formula	symmetry	theory	remark	energy of mixing from BaSrHf2O6 and BaPbHf2O6 in the P4/mmm structure [meV/atom]
Ba2SrPbHf4O12	I4/mmm, tetragonal	vdW-DF-C09	doubtful: it includes the strain energy of another functional's geometry	-0.211